r2SCAN meta-GGA predicts that Ca4InGeN2 (Amm2) has a permittivity at 633 nm (ε1) of 4.4 and a permittivity at 633 nm (ε2) of 6.9.
r2SCAN+rVV10 gives NbK₇P₄ (Pmn2₁, No. 31) a mean Bader charge (K) of 0.74 e, a mean Bader charge (Nb) of 1.45 e and a mean Bader charge (P) of -1.66 e.
r2SCAN+U predicts that Ru₂NiBa₃O₉ (P3̄m1, No. 164) has a mean Bader charge (Ba) of 1.60 e, a mean Bader charge (Ni) of 1.41 e, a mean Bader charge (Ru) of 2.06 e and a mean Bader charge (O) of -1.15 e.
r2SCAN+rVV10 predicts that Pd₂NbSe₃ (P2₁/m, No. 11) has a mean Bader charge (Pd) of -0.08 e, a mean Bader charge (Nb) of 1.60 e and a mean Bader charge (Se) of -0.48 e.
r2SCAN+rVV10 gives Y₃TbNa₄Te₈ (R3̄m, No. 166) a formation energy of -1.58 eV/atom.
r2SCAN meta-GGA gives SnCuYS₃ (P2₁/m, No. 11) a mean electron effective mass of 0.83 m_e.
r2SCAN+rVV10 predicts that CaN₂Br₂ (C2/m, No. 12) has an electrons per atom (filled shells, N 2p) of 3.0, a band centre from the valence band top (filled shells, N 2p) of -4.04 eV, an electrons per atom (filled shells, Br 4p) of 5.7 and a band centre from the valence band top (filled shells, Br 4p) of -0.85 eV.
r2SCAN+rVV10 predicts that C₂₈H₂₄CoN₄O₁₀ (P1̄, No. 2) has a gap slope with pressure of -2.9 meV/GPa, a theoretical gap slope with log volume of 0.05 eV, a theoretical least direct gap slope with log volume of 0.05 eV and a hydrostatic bulk modulus of 15.8 GPa.